* wurtzite GaN (space group P6_3mc, No. 186), mercury dopant on a gallium site, charge 0, spin 1/2, about Cs symmetry, nucleus: Ga with 4 N at 1.92 to 1.96 Å, 5.18 Å from the atom with the most spin, mean of 2 alike: r²SCAN on HSE06 geometries ⁶⁹Ga nuclear quadrupole coupling eQV_zz/h -6.87 MHz, net unpaired spin inside the atomic Voronoi polyhedron 0.003 electrons